Simulation summary

When LiCs2NF6 [Fm-3m, cubic] (pressure: 6 GPa) is calculated with r2SCAN meta-GGA, the lowest optical phonon frequency at Γ (imaginary shown as negative) is -349.9 cm-1.